DFT results

crystal & symmetry & case & functional & remark & result \\
\hline
FeSe & Cmme & +2.4% (001) biaxial strain, out-of-plane dimension fixed & LDA & - & magnetic moment 0.00 μB per atom \\
AuNiB & Pmn21 & - & r²SCAN & - & DOS within ~0.2 eV of E$_F$ 0.187 states/eV per atom \\
TaSi$_2$C$_3$ & P3m1 & - & PET-MAD-S 1.6 (machine-learned potential) & - & G$_{VRH}$ 127.6 GPa; E$_{Hill}$ 317.9 GPa; second-order elastic constant C$_{11}$ 407.2 GPa; second-order elastic constant C$_{12}$ 89.97 GPa; second-order elastic constant C$_{13}$ 106.5 GPa; second-order elastic constant C$_{33}$ 461.3 GPa \\
Sr2HfSnO6 & P4/m & +2% biaxial strain in the (001) plane & GGA-PBEsol & - & volume per atom 13.8 Å3/atom \\
Co$_3$ZnSi$_5$ & P3m1 & +3.6% (0001) biaxial strain, out-of-plane dimension fixed & GGA-PBE & - & average in-plane stress (σ$_{xx}$ + σ$_{yy}$)/2 (tensile > 0) 10.82 GPa \\
CdPbSSe & P3m1 & - & r²SCAN & - & lowest optical phonon frequency at Γ (imaginary shown as negative) 19.70 cm^-1 \\
BaSc$_2$NbO$_6$ & R32 & - & GGA-PBE & - & volume per atom 13.8 Å3/atom \\
NbSnS$_4$ & P$\bar{3}$m1 & - & r²SCAN+D3(BJ) & - & volume per atom 21.1 Å3/atom \\
D022 TiAl$_3$ & I4/mmm & - & LDA & - & DOS within ~0.2 eV of E$_F$ 0.426 states/eV per atom; mean magnitude of the group velocity on the Fermi surface 4.642 10⁵ m/s \\
Mn2Ag4GaSi & R-3m & - & GGA-PBE & - & DOS within ~0.2 eV of E$_F$ 0.331 states/eV per atom; spin polarization near the Fermi level -14.11 %; maximum atom-resolved spin moment 3.776 Bohr magnetons \\
ordered W$_{0.125}$Mo$_{0.875}$N & P3m1 & - & WC & doubtful: it includes the strain energy of another functional's geometry & formation energy -0.58 eV per atom \\
YNb & Cm & ε_[100] = -1%, uniaxial & GGA-PBE & - & lattice parameter a 9.224 Å; b lattice parameter 6.047 Å; cell parameter along the c axis 6.032 Å; ρ 6.147 g/cm3; average nearest-neighbour interatomic distance 2.896 Å; distance from niobium to the closest atom in its first coordination shell 2.590 Å \\